DFT results

DFT (r2SCAN) predicts that Fr$_{2}$NaGaCl$_{5}$F (space group I4mm, no. 107) (+1.8% shear deformation between [110] and [001]) has a lowest q = 0 optical phonon frequency ν$_{opt}$ (minus sign if imaginary) of 26.17 cm⁻¹, a one-third of the trace of the high-frequency dielectric tensor of 2.827 and a long-wavelength refractive index n$_{∞}$ averaged over polarisation directions of 1.681. hybrid DFT (HSE06) predicts that YMoGa (space group P4/nmm, no. 129) has a lowest q = 0 optical phonon frequency ν$_{opt}$ (minus sign if imaginary) of 105.8 cm⁻¹. r2SCAN+D3(BJ) predicts that V2Se (space group P4/nmm) has a lowest q = 0 optical phonon frequency ν$_{opt}$ (minus sign if imaginary) of 42.63 cm⁻¹. DFT (PBEsol) gives In$_{3}$Ga$_{2}$P$_{3}$Sb$_{2}$ (space group R3m, no. 160) a lowest q = 0 optical phonon frequency ν$_{opt}$ (minus sign if imaginary) of 24.70 cm⁻¹. rev-vdW-DF2 gives Hg$_{3}$ZnSeTe$_{3}$ (space group Pmm2, no. 25) a lowest q = 0 optical phonon frequency ν$_{opt}$ (minus sign if imaginary) of -43.75 cm⁻¹. EAM (force field) gives Ta$_{5}$W (space group C2/m, no. 12) a lowest q = 0 optical phonon frequency ν$_{opt}$ (minus sign if imaginary) of 84.06 cm⁻¹. DFT (PBEsol) gives Sc$_{4}$In$_{2}$CN (space group P-3m1, no. 164) a lowest q = 0 optical phonon frequency ν$_{opt}$ (minus sign if imaginary) of 60.09 cm⁻¹, an ab-plane electron-phonon resistivity at 300 K of 16.34 micro-ohm cm, a phonon-limited electrical resistivity ρ$_{c}$ at 300 K of 663.2 micro-ohm cm, a λ$_{e}$-ph of 0.303 and a conduction-electron mean free path at 300 K of 7.539 nm. SOGGA predicts that SrTiF$_{6}$ (strontium hexafluorotitanate) (space group R-3m, no. 166) ((0001)-plane biaxial strain: -0.75%) has a lowest q = 0 optical phonon frequency ν$_{opt}$ (minus sign if imaginary) of -50.08 cm⁻¹, a one-third of the trace of the high-frequency dielectric tensor of 2.704, a long-wavelength refractive index n$_{∞}$ averaged over polarisation directions of 1.644 and a n$_{e}$ − n$_{o}$ of 0.043. DFT (PBEsol) gives CdZnS2 (space group R3m) (-2.4% uniaxial strain along [0001], other dimensions held) a lowest q = 0 optical phonon frequency ν$_{opt}$ (minus sign if imaginary) of 48.00 cm⁻¹. PET-OMat-S+D3(BJ) (machine-learned potential) gives Zr$_{2}$Sn$_{2}$PtS$_{10}$ (space group P-3m1, no. 164) a lowest q = 0 optical phonon frequency ν$_{opt}$ (minus sign if imaginary) of 17.27 cm⁻¹. DFT (PBEsol) predicts that CdSnSSe (space group P-6m2) has a lowest q = 0 optical phonon frequency ν$_{opt}$ (minus sign if imaginary) of 34.08 cm⁻¹. SevenNet-0 (machine-learned potential) predicts that Zr$_{3}$Mo (space group Immm, no. 71) (remark: doubtful: it relaxed to a cell whose proportions differ from the given one's by over 8%) has a lowest q = 0 optical phonon frequency ν$_{opt}$ (minus sign if imaginary) of -41.42 cm⁻¹. DFT (PBEsol) gives Ca$_{2}$LaNbO$_{6}$ (space group R3, no. 146) (pressurized to 4 GPa) a lowest q = 0 optical phonon frequency ν$_{opt}$ (minus sign if imaginary) of 137.9 cm⁻¹, a one-third of the trace of the high-frequency dielectric tensor of 4.588, a long-wavelength refractive index n$_{∞}$ averaged over polarisation directions of 2.142 and a n$_{e}$ − n$_{o}$ of -0.053. DFT (PBEsol) predicts that MgF2 (space group Pa-3) (at 4 GPa) has a lowest q = 0 optical phonon frequency ν$_{opt}$ (minus sign if imaginary) of 113.2 cm⁻¹, a mean κ$_{lat}$ (T = 300 K) of 10.67 W/m·K and an average κ$_{L}$ at 300 K (isotopically pure) of 10.77 W/m·K. Experimentally, MgF2 (P42/mnm) at ambient pressure has a thermal conductivity of 15 W/(m K) (293 K). vdW-DF2 gives AgCaScF$_{6}$ (space group P3, no. 143) a lowest q = 0 optical phonon frequency ν$_{opt}$ (minus sign if imaginary) of 12.62 cm⁻¹. PET-OMat-S (machine-learned potential) gives HfIr$_{2}$Si$_{2}$ (space group I4/mmm, no. 139) (constrained to the HfNi$_{2}$Si$_{2}$ lattice) a lowest q = 0 optical phonon frequency ν$_{opt}$ (minus sign if imaginary) of 73.36 cm⁻¹.